Calculated properties

Ca2Mn4N2AsP (Amm2, orthorhombic) was studied in mBEEF (remark: not the ground state), where its calculated band gap equals 0.00 eV.

Within DFT (LDA), Pb5C2Ge3 (R3m) (at 4 GPa) is found to have a calculated band gap of 0.00 eV.

Within DFT (PBEsol), HgGa2SeTe3 (P1, triclinic) is found to have a lowest optical phonon at the zone centre (negative if imaginary) of 41.53 cm⁻¹.

YHfTaO6 (P42nm, tetragonal) was studied in DFT (PBEsol) (remark: without LO-TO splitting), where its highest zone-center phonon frequency equals 813 cm-1.

Within DFT (PBEsol), Sr4SbBiO (I4mm) is found to have a volume of 30.4 Å³/atom.

Within DFT (r2SCAN), ordered Rb0.5K0.5S0.5Se0.5 (P3m1, trigonal) is found to have a highest zone-centre vibration of the computed cell of 361.0 cm⁻¹.

MnFePt2 (I-4m2, tetragonal) was studied in AM05, where its formation energy equals -0.23 eV/atom.

Within DFT (PBEsol), NbZn2Si (P4/mmm, tetragonal) is found to have a formation energy of -0.20 eV/atom.

Within DFT (PBEsol), Ba2TlSbO6 (I4/m) is found to have a calculated smallest direct gap of 0.662 eV.

Within r2SCAN+D3(BJ), ordered Al0.5Ga0.5Te0.25Se0.5S0.25 (Pm, monoclinic) is found to have a mean distance from Ga to its 4 nearest neighbours of 2.515 Å and a mean distance from Al to its 4 nearest neighbours of 2.439 Å.

Within TPSS, Sr2AuP (R-3m, rhombohedral) is found to have a volume of 31.8 Å³/atom.

In4Al2NSbAs4 (Pm, monoclinic) (uniaxial strain ε = +1.5% along [100]) was studied in DFT (LDA), where its energy relative to the unstrained cell equals 1.411 meV/atom and its uniaxial stress, positive in tension equals 1.247 GPa.